Calculations on rhombohedral Al3Ga2As4Sb in R3m with EV93 yield a directional harmonic mean hole mass ⟨1/mh*⟩⁻¹ of 0.271 m₀.
Calculations on MgCd3Zn2Se6 in P3m1 with DFT (PBEsol) yield a directional harmonic mean hole mass ⟨1/mh*⟩⁻¹ of 0.274 m₀, a G_Hill of 17.31 GPa, an isotropic Young's modulus in the Voigt–Reuss–Hill (VRH) scheme of 46.89 GPa, a C11 of 76.10 GPa and a C12 of 42.86 GPa.
Calculations on monoclinic Rb2TeO2F4 in C2/m with r²SCAN+D4 (remark: doubtful) yield a directional harmonic mean hole mass ⟨1/mh*⟩⁻¹ of 4.363 m₀.
With GLLB-SC, we obtain for tetragonal Cd2SiGeP4 in I-4 a directional harmonic mean hole mass ⟨1/mh*⟩⁻¹ of 0.296 m₀.
With BEEF-vdW, we obtain for LaYTl2Te4 in P2/m a directional harmonic mean hole mass ⟨1/mh*⟩⁻¹ of 0.298 m₀.
With DFT (r2SCAN), we obtain for rhombohedral Mg2Cd2SeTe3 in R3m a directional harmonic mean hole mass ⟨1/mh*⟩⁻¹ of 0.341 m₀.
With DFT (r2SCAN), we obtain for tetragonal diindium pentatelluride in I4/m a directional harmonic mean hole mass ⟨1/mh*⟩⁻¹ of 0.520 m₀, a G_Hill of 14.11 GPa, an isotropic Young's modulus in the Voigt–Reuss–Hill (VRH) scheme of 33.08 GPa, a C11 of 35.94 GPa and a C12 of -0.31 GPa.
Calculations on orthorhombic TaLi3Se2Te2 in Cmm2 with DFT (r2SCAN) (remark: doubtful) yield a directional harmonic mean hole mass ⟨1/mh*⟩⁻¹ of 1.206 m₀.